Simulation summary

compound  space group  system  functional  remark  total (electronic + ionic) dielectric constant
In2N4ScY  I-4m2  -  GGA-PBEsol  doubtful  59.7
As4GeMg2Si  I-4  -  GGA-PBEsol  doubtful  13.5
K3RbGe2As4  Cm  -1% uniaxial strain along [100]  r2SCAN meta-GGA  doubtful  10.7
F6SrTe  C2/m  -  GGA-PBEsol  -  6.2
Sc3In2GaN6  P3m1  -  GGA-PBEsol  doubtful  13.3
LaYTa2O8  P2  +2.4% biaxial strain in the (001) plane  GGA-PBEsol  -  22.6
CaTl2I4  C2/m  -2.4% uniaxial strain along [010]  GGA-PBEsol  -  11.7
InS3Sc  R3c  -  GGA-PBEsol  -  22.4